Computed values

compound; symmetry; system; method; remark; result
4H-SiC; -; fluorine–oxygen complex (F_C–O_i), 4H polytype, charge 0, spin 1/2, on the quasi-cubic site of C, about Cs symmetry, nucleus: O with 2 Si at 1.64 to 1.65 Å, part of the defect, 2.79 Å from the atom with the most spin; r2SCAN on HSE06 geometries; "probably depends on the cell's size; in a test radical the isotropic part was over 25% off the all-electron value"; "a_iso(¹⁷O) -47.4 MHz; ¹⁷O dipolar hyperfine coupling T (A∥ = a_iso + 2T) -1.47 MHz"
sapphire (Al2O3); -; copper at the aluminum position (Cu_Al), charge -1, spin 1/2, about C1 symmetry, nucleus: O with 3 Al at 1.80 to 1.92 Å and 1 Cu at 2.16 Å, 2.16 Å from the atom with the most spin; PBEsol on HSE06 geometries; -; "a_iso(¹⁷O) -7.71 MHz; ¹⁷O dipolar hyperfine coupling T (A∥ = a_iso + 2T) -5.48 MHz; ¹⁷O quadrupole coupling constant 2.27 MHz; atomic spin population (Voronoi partitioning) 0.028 electrons"
monoclinic HfO2; No. 14; lanthanum at the hafnium position (La_Hf), charge +2, spin 3/2, about C1 symmetry, nucleus: O with 2 Hf at 2.05 to 2.22 Å, 1 O at 2.31 Å and 1 La at 2.35 Å, 5.96 Å from the atom with the most spin, mean of 2 alike; DD-PBE0 on HSE06 geometries; a lower, rearranged state exists; "a_iso(¹⁷O) -19.0 MHz; ¹⁷O dipolar hyperfine coupling T (A∥ = a_iso + 2T) -26.8 MHz; ¹⁷O quadrupole coupling constant -8.55 MHz; atomic spin population (Voronoi partitioning) 0.500 electrons"
HfZrO4; Pc; C on O's site, polar orthorhombic phase, Hf and Zr in alternate (001) planes, charge +3, spin 1/2, on the O site with 2 Hf and 2 Zr at a mean 2.19 Å, about C1 symmetry, nucleus: O with 1 C at 1.38 Å, 2 Zr at 2.16 to 2.48 Å and 1 Hf at 2.29 Å, 1.38 Å from the atom with the most spin; PBEsol on HSE06 geometries; -; "a_iso(¹⁷O) -3.47 MHz; ¹⁷O dipolar hyperfine coupling T (A∥ = a_iso + 2T) -14.5 MHz; ¹⁷O quadrupole coupling constant -6.05 MHz; atomic spin population (Voronoi partitioning) 0.092 electrons"
ZnO; -; nitrogen–vacancy complex (N_O–v_Zn), charge -2, spin 1/2, about Cs symmetry, nucleus: O with 4 Zn at 1.95 to 2.03 Å, 3.12 Å from the atom with the most spin, mean of 2 alike; DFT-HSE06; -; "a_iso(¹⁷O) -2.06 MHz; ¹⁷O dipolar hyperfine coupling T (A∥ = a_iso + 2T) -1.37 MHz; ¹⁷O quadrupole coupling constant 0.69 MHz; ηQ 0.35; atomic spin population (Voronoi partitioning) 0.005 electrons; p-orbital spin population in the atom's PAW sphere 0.005 electrons"
alpha-quartz SiO2; -; phosphorus–vacancy complex (P_Si–v_O), charge 0, spin 1/2, about C1 symmetry, nucleus: O with 1 Si at 1.62 Å and 1 P at 1.64 Å, 4.11 Å from the atom with the most spin; DFT-HSE06; -; "a_iso(¹⁷O) -90.8 MHz; ¹⁷O dipolar hyperfine coupling T (A∥ = a_iso + 2T) -15.4 MHz; ¹⁷O quadrupole coupling constant -6.63 MHz; ηQ 0.30; atomic spin population (Voronoi partitioning) 0.094 electrons; PAW-sphere s spin population of the atom 0.010 electrons"
monoclinic InGaZnO4; No. 10; nitrogen at the oxygen position (N_O), Ga and Zn ordered in rows, charge 0, spin 1/2, on the O site with 2 Ga and 2 Zn at a mean 2.03 Å, about Cs symmetry, nucleus: O with 1 Zn at 2.00 Å and 3 In at 2.15 to 2.16 Å, 2.93 Å from the atom with the most spin; DFT-HSE06; -; "a_iso(¹⁷O) -8.62 MHz; ¹⁷O dipolar hyperfine coupling T (A∥ = a_iso + 2T) -4.02 MHz; ¹⁷O quadrupole coupling constant 0.55 MHz; ηQ 0.10; atomic spin population (Voronoi partitioning) 0.021 electrons; PAW-sphere s spin population of the atom 0.001 electrons"
HfSiO4; I41/amd; Ge on Hf's site, charge -1, spin 1/2, about C2v symmetry, nucleus: O with 1 Si at 1.62 Å, 1 Ge at 2.10 Å and 1 Hf at 2.12 Å, 2.1 Å from the atom with the most spin, mean of 2 alike; DD-PBE0 on HSE06 geometries; this charge is never the stable one; "a_iso(¹⁷O) -14.7 MHz; ¹⁷O dipolar hyperfine coupling T (A∥ = a_iso + 2T) -6.68 MHz; ¹⁷O quadrupole coupling constant 3.46 MHz; atomic spin population (Voronoi partitioning) 0.038 electrons"
baddeleyite (ZrO2); -; iron at the zirconium position (Fe_Zr), charge 0, spin 2, about C1 symmetry, nucleus: O with 1 Fe at 2.03 Å and 2 Zr at 2.08 to 2.14 Å, 2.03 Å from the atom with the most spin; DD-PBE0 on HSE06 geometries; the ground state is unsure; "a_iso(¹⁷O) -19.0 MHz; ¹⁷O dipolar hyperfine coupling T (A∥ = a_iso + 2T) -4.10 MHz; ¹⁷O quadrupole coupling constant -2.74 MHz; atomic spin population (Voronoi partitioning) 0.166 electrons"
β-Ga2O3; C2/m; Ni on Ga's site, charge 0, spin 1/2, on the Ga site with 6 O at a mean 2.00 Å, about C1 symmetry, nucleus: O with 2 Ga at 1.85 to 1.96 Å and 1 Ni at 1.91 Å, 1.91 Å from the atom with the most spin; PBEsol on HSE06 geometries; -; "a_iso(¹⁷O) -19.0 MHz; ¹⁷O dipolar hyperfine coupling T (A∥ = a_iso + 2T) -2.95 MHz; ¹⁷O quadrupole coupling constant 6.74 MHz; atomic spin population (Voronoi partitioning) 0.012 electrons"
cubic Y2O3; No. 206; vacancy–vacancy complex (v_O–v_O), charge -1, spin 1/2, about C2 symmetry, nucleus: O with 4 Y at 2.24 to 2.29 Å, 4.29 Å from the atom with the most spin, mean of 2 alike; PBEsol on HSE06 geometries; -; "a_iso(¹⁷O) -6.73 MHz; ¹⁷O dipolar hyperfine coupling T (A∥ = a_iso + 2T) -1.41 MHz; ¹⁷O quadrupole coupling constant -0.75 MHz; atomic spin population (Voronoi partitioning) 0.031 electrons"
c-In2O3; -; nickel at the indium position (Ni_In), charge -1, spin 1, on the In site with 6 O at a mean 2.18 Å, about S6 symmetry, nucleus: O with 4 In at 2.13 to 2.23 Å, 4.55 Å from the atom with the most spin, mean of 6 alike; r2SCAN on HSE06 geometries; in a test radical the isotropic part was over 25% off the all-electron value; "a_iso(¹⁷O) -0.69 MHz; ¹⁷O dipolar hyperfine coupling T (A∥ = a_iso + 2T) -0.24 MHz"
hexagonal La2O3; No. 164; missing oxygen atom (v_O), charge +1, spin 1/2, on the O site with 6 La at a mean 2.73 Å, about D3d symmetry, nucleus: O with 6 La at 2.69 to 2.76 Å, 5.11 Å from the atom with the most spin, mean of 2 alike; r2SCAN on HSE06 geometries; in a test radical the isotropic part was over 25% off the all-electron value; "a_iso(¹⁷O) -0.49 MHz; ¹⁷O dipolar hyperfine coupling T (A∥ = a_iso + 2T) -0.06 MHz"
rutile TiO2; -; copper at the titanium position (Cu_Ti), charge -2, spin 1/2, about C2h symmetry, nucleus: O with 2 Ti at 1.85 to 1.94 Å and 1 Cu at 1.97 Å, 1.97 Å from the atom with the most spin, mean of 2 alike; PBEsol on HSE06 geometries; -; "a_iso(¹⁷O) -34.5 MHz; ¹⁷O dipolar hyperfine coupling T (A∥ = a_iso + 2T) -15.9 MHz; ¹⁷O quadrupole coupling constant 2.25 MHz; atomic spin population (Voronoi partitioning) 0.101 electrons"